Computed values

| Formula | Symmetry | Theory | Lowest optical phonon at the zone centre (negative if imaginary) [cm⁻¹] |
|---|---|---|---|
| Bi2BrSe4Tm | P4/mmm, tetragonal | MACE-MPA-0 (machine-learned potential) | -50.78 |